Calculated properties

| Compound | Symmetry | Functional | Computed lowest direct G₀W₀ quasiparticle gap including SOC [eV] | Smallest vertical gap minus band gap by single-shot GW including spin-orbit effects [eV] |
|---|---|---|---|---|
| Ca2AsI | R-3m | G0W0@r2SCAN (with r2SCAN's spin-orbit coupling added) | 3.24 | 0.47 |
| 3R-boron nitride | - | G0W0@r2SCAN (without spin-orbit coupling, for such light atoms) | 6.99 | 0.57 |
| chalcopyrite lithium aluminum ditelluride | - | G0W0@r2SCAN (with r2SCAN's spin-orbit coupling added) | 3.52 | 0.00 |
| orthorhombic InNa5O4 | Pmmn | G0W0@r2SCAN (with r2SCAN's spin-orbit coupling added) | 4.25 | 0.00 |
| monoclinic AsH2K | P21 | G0W0@r2SCAN (with r2SCAN's spin-orbit coupling added) | 4.09 | 0.02 |
| tetragonal lithium tetrahydrogallate (LiGaH4) | I41/a | G0W0@r2SCAN (with r2SCAN's spin-orbit coupling added) | 6.16 | 0.03 |
| Ca2PI | R-3m | G0W0@r2SCAN (with r2SCAN's spin-orbit coupling added) | 3.34 | 0.33 |
| tetragonal Cl5Rb | I4/mmm | G0W0@r2SCAN (with r2SCAN's spin-orbit coupling added) | 4.10 | 0.02 |